Simulation summary

Within PET-OMAD-S (machine-learned potential), Nb2CSi (P63/mmc) is found to have a bulk modulus K of 198 GPa.